At the r²SCAN+rVV10 level, Ba2AuN (barium gold nitride) in P-3m1, trigonal shows a ΔEf of -0.69 eV atom⁻¹.
At the DFT (PBEsol) level, CsPoF5 in P4mm, tetragonal shows an average volume per atom of 23.9 Å³/atom.